Simulation summary

Ba2.688Sr0.312GeO (space group Pnma), random alloy by r2SCAN+rVV10 → mean separation between nearest-neighbor barium and oxygen atoms 2.72 Å, mean separation between nearest-neighbor strontium and oxygen atoms 2.58 Å
Cr2Ga0.5Ge0.5C (space group P63/mmc, #194), randomly substituted solid solution by r2SCAN meta-GGA → mean separation between nearest-neighbor chromium and gallium atoms 2.66 Å, mean separation between nearest-neighbor chromium and germanium atoms 2.65 Å, mean separation between nearest-neighbor gallium atoms 2.94 Å, mean separation between nearest-neighbor gallium and germanium atoms 2.98 Å, mean separation between nearest-neighbor germanium atoms 3.04 Å
Si0.627Ge0.373 (space group Fd-3m), random alloy by r2SCAN meta-GGA → mean separation between nearest-neighbor silicon atoms 2.36 Å, mean separation between nearest-neighbor silicon and germanium atoms 2.40 Å, mean separation between nearest-neighbor germanium atoms 2.44 Å
Cu1−xPtx (x = 0.254) (space group Fm-3m, #225), randomly substituted solid solution by r2SCAN meta-GGA → mean separation between nearest-neighbor copper atoms 2.59 Å, mean separation between nearest-neighbor copper and platinum atoms 2.62 Å, mean separation between nearest-neighbor platinum atoms 2.71 Å
(BixV1−x)2Te3 (x = 0.75) (space group R-3m, #166), randomly substituted solid solution by r2SCAN+rVV10 → mean separation between nearest-neighbor bismuth and tellurium atoms 3.14 Å, mean separation between nearest-neighbor vanadium and tellurium atoms 2.84 Å
TixMg1−xB2 (x = 0.5) (space group P6/mmm, #191), randomly substituted solid solution by r2SCAN meta-GGA → mean separation between nearest-neighbor titanium and boron atoms 2.41 Å, mean separation between nearest-neighbor magnesium and boron atoms 2.45 Å
MnPt1−xIrx (x = 0.75) (space group P4/mmm, #123), randomly substituted solid solution by r2SCAN meta-GGA → mean separation between nearest-neighbor manganese and platinum atoms 2.68 Å, mean separation between nearest-neighbor manganese and iridium atoms 2.66 Å, mean separation between nearest-neighbor platinum atoms 2.78 Å, mean separation between nearest-neighbor platinum and iridium atoms 2.77 Å, mean separation between nearest-neighbor iridium atoms 2.75 Å
GdTixSc1−xO3 (x = 0.625) (space group Pnma, #62), randomly substituted solid solution by r2SCAN+U → mean separation between nearest-neighbor titanium and oxygen atoms 2.06 Å, mean separation between nearest-neighbor scandium and oxygen atoms 2.09 Å
ZnxMg1−xO (x = 0.633) (space group P63mc, #186), randomly substituted solid solution by r2SCAN meta-GGA → mean separation between nearest-neighbor zinc and oxygen atoms 1.98 Å, mean separation between nearest-neighbor magnesium and oxygen atoms 1.97 Å
Ge0.25Ir0.75O2 (space group P42/mnm), random alloy by r2SCAN meta-GGA (remark: Its Ir was calculated without spin, though such an ion may have a moment. In our three tests the state with spin was the lower, so these values may be a wrong state's) → mean separation between nearest-neighbor germanium and oxygen atoms 1.91 Å, mean separation between nearest-neighbor iridium and oxygen atoms 1.98 Å
Al1−xPtx (x = 0.746) (space group Fm-3m, #225), randomly substituted solid solution by r2SCAN meta-GGA → mean separation between nearest-neighbor aluminum atoms 3.00 Å, mean separation between nearest-neighbor aluminum and platinum atoms 2.68 Å, mean separation between nearest-neighbor platinum atoms 2.83 Å
Y0.5Gd1.5O3 (space group Ia-3), random alloy by r2SCAN meta-GGA → mean separation between nearest-neighbor yttrium and oxygen atoms 2.29 Å, mean separation between nearest-neighbor gadolinium and oxygen atoms 2.32 Å